Calculated properties

Formula  System  Theory  Remark  Stable charge state across the a-InGaZnO₄ band gap [e]
an O vacancy with added F near the interface of amorphous SiO2 on amorphous InGaZnO4 (model 2)  5.7 Å into the amorphous SiO2 from interface 1  TASK  one site in one model; shallow levels aren't counted  1
O vacancy decorated with H and F near the interface of amorphous Al₂O₃ on amorphous InGaZnO₄  at a depth of 0.7 Å in amorphous InGaZnO₄ from interface 2  HISS  one site in one model; shallow levels aren't counted  2
regular Ga atom (as a self-trapping site) near the interface of amorphous HfO2 on amorphous InGaZnO4  6.4 Å from interface 1 in a-InGaZnO₄, coordinated by 4 O  TASK  one site in one model; shallow levels aren't counted  0.00